Cu₆Ge (space group R3̄m, rhombohedral), at p = 4 GPa
functional: r²SCAN
a-axis lattice constant: 4.045 Å
lattice parameter c: 17.37 Å
density: 9.185 g/cm3
nearest-neighbor distance averaged over all atoms: 2.451 Å
minimum first-shell distance around Ge: 2.480 Å
maximum first-shell Ge–neighbour separation r_max: 2.487 Å

Sc₂TlRbS₄ (space group P6̄m2, hexagonal)
functional: GAM
C33: 92.68 GPa
C44: 20.84 GPa
isotropic Poisson ratio (VRH): 0.266
longitudinal wave speed c_L in a polycrystal: 4.384 km s⁻¹
polycrystalline transverse sound velocity: 2.476 km s⁻¹
θ_D^el: 281.3 K

cobalt phosphoselenide (space group P2₁/c, monoclinic), under biaxial strain of -1.2% in the (100) plane
functional: HSE
theoretical band-gap energy: 0.98 eV

orthorhombic SnWO₄, under +2.4% shear between [010] and [001]
functional: PBE0
remark: doubtful: the differences between the cells may be largely numerical noise or rounding
theoretical band-gap energy: 2.84 eV
measured: unstrained SnWO4 (α (orthorhombic), Pnna): band gap 1.7 eV (indirect, approximate)